Simulation summary

## Zr$_{6}$TiC$_{7}$ [R$\bar{3}$m], neutral C vacancy defect (site 3 of 4), 42-atom host supercell
SG4 results
density of states N(E) averaged over approximately E$_{F}$ ± 0.4 eV: 0.178 states/eV per atom